First-principles data

At the PBEsol on r²SCAN+rVV10 geometries level, a cubic HfO2 (111) slab model (space group P-43m, 5 cation layers, no substrate) (at -1.5% biaxial strain, bare, held to its symmetry) (remark: not checked against measurements) shows an energy of the equally strained crystal that it was cut from relative to the bulk monoclinic (P21/c) phase without strain of 167.3 meV per cation.

At the r²SCAN+rVV10 level, a T-phase (P42/nmc) ZrO2 (101) film with 5 layers of metal ions and vacuum on both sides (indexed on a 3.6 × 3.6 × 5.2 Å cell, at +3% biaxial strain, bare) (remark: not checked against measurements) shows an energy of the equally strained crystal that it was cut from relative to the bulk monoclinic (P21/c) phase without strain of 101.0 meV per cation.